Compound, Space group, Case, Method, Result
ζ-niobium pentoxide, -, Sr-for-Nb substitution, r²SCAN, QTAIM charge of the Sr atom with the defect in the +3 charge state 1.69 e; QTAIM charge of the Sr atom with the defect in the +1 charge state 1.67 e; QTAIM charge of the Sr atom with the defect in the 0 charge state 1.66 e; QTAIM charge of the Sr atom with the defect in the -1 charge state 1.65 e; QTAIM charge of the Sr atom with the defect in the -3 charge state 1.62 e
ferroelectric LiNbO3, R3c, Sr on Li's site, r²SCAN, QTAIM charge of the Sr atom with the defect in the +1 charge state 1.57 e
fluorite ceria, -, Sr-for-Ce substitution, r²SCAN, QTAIM charge of the Sr atom with the defect in the +2 charge state 1.63 e; QTAIM charge of the Sr atom with the defect in the 0 charge state 1.61 e; QTAIM charge of the Sr atom with the defect in the -2 charge state 1.59 e